First-principles data

## chd adsorbed on Rh(111) precovered with 1.9 (MeCp) per nm², 1.57 nm² cell, chd: 1,3-cyclohexadiene
r²SCAN+rVV10//rev-vdW-DF2 results
remark: the same calculation in rev-vdW-DF2 missed its lab check on clean surfaces; the slab's lower magnetic state isn't used
adsorption energy (negative if bound): -2.53 eV

## reaction of BBrF2 with HF to form BF3 and HBr in the gas phase
transition-state theory with Eckart tunneling on CCSD(T)//ωB97X-D3(BJ) results
remark: the same calculation in ωB97M-V missed its lab check on rates; its basis overbinds saddles with such heavy atoms, so the barrier is probably too low
log10 of the rate constant in cm³ molecule⁻¹ s⁻¹ (100 °C, high-pressure limit): -20.1
log10 of the rate constant in cm³ molecule⁻¹ s⁻¹ (200 °C, high-pressure limit): -18.6
log10 of the rate constant in cm³ molecule⁻¹ s⁻¹ (300 °C, high-pressure limit): -17.7
log10 of the rate constant in cm³ molecule⁻¹ s⁻¹ (400 °C, high-pressure limit): -16.9

## single Ir adatom at a densely packed step edge of Ni(100)
transition-state theory on RPBE results
remark: the same calculation in r2SCAN+rVV10 missed its lab check on barriers; the adatom is metastable, as it's lower once it enters or rearranges the surface
rate per path of hopping on the terrace (25 °C): 1.8e-07 s⁻¹
rate per path of hopping on the terrace (100 °C): 0.0013 s⁻¹
rate per path of hopping on the terrace (250 °C): 31 s⁻¹
rate per path of hopping on the terrace (400 °C): 8200 s⁻¹

## planar-constrained hexagonal h-ZnS with 4.17% of the cations replaced by Cd, no applied stress, one SQS realization with cell contents Zn46Cd2S48
r²SCAN+rVV10 results
effective coordination number of Zn: 3.3
mean bond length of Zn: 2.300 Å
effective coordination number of Cd: 4.2
mean bond length of Cd: 2.541 Å
effective coordination number of S: 3.3
mean bond length of S: 2.309 Å

## Ir(111)-(2×2)-O (θ = 1/4, fcc sites), C atom (in C7H9Ru; bonded to 3 H and C) of the adsorbed product of the step Ru(EtCp)2 → Ru(EtCp)* + EtCp*, at a coverage of 0.98/nm²
RPBE ΔSCF on r²SCAN+rVV10 geometries results
remark: not checked against measurements; the product may have lower forms
core-level C 1s binding-energy shift (relative to C bonded to 3 H and C in gaseous Ru(EtCp)2, after adding the adsorbate-free surface's work function): 0.00 eV

## AlH(CH3)2* → AlH(CH3)* + CH3* on Cl-precovered (7.8 nm⁻²) Al/Ir-terminated IrAl(110), 1.02 nm² surface supercell
rev-vdW-DF2 results
remark: this method missed its lab check on clean surfaces' barriers; the saddle has no imaginary mode on a rigid slab; the surface itself rearranges; the layer rearranges into a higher form than its reference, and a lower one may exist; the barrier may be too low, as DFT didn't follow the whole path; it binds differently on the clean surface
energy of the transition state less that on the clean surface, both relative to the gas: 1.50 eV

## reaction Ru(CH3)Cp(CO)2* + O* → Ru(cyclo[CCHCHCHCH])(CH3)(CO)2* + OH* on Ru(0001) precovered with 10.1 O per nm², 1.59 nm² surface supercell
RPBE//rev-vdW-DF2 results
remark: the clean surface's cell may differ in width; it binds differently on the clean surface
energy of the transition state less that on the clean surface, both relative to the gas: 1.58 eV

## amorphous phase of InGaZnO4, reaction Ga-O + HBr → Ga-Br + H-O of one molecule with one Ga-O bond, reaction at Ga in 4-fold O coordination, cleaving a representative 1.84 Å bond to O that is linked to 2 Ga and 1 Zn at 118° and 122° to the cleaved bond
rev-vdW-DF2 on r²SCAN+rVV10 geometries results
remark: the same calculation in r2SCAN+rVV10 missed its lab check on reaction energies; a learned potential made the glass; other bonds change too; the search is unsure in glasses with a metal; the molecule falls apart with no barrier; the attacked bond doesn't fully break; includes a lasting rearrangement of the glass
reaction energy (from the free gas and the empty glass, negative if favourable): 2.21 eV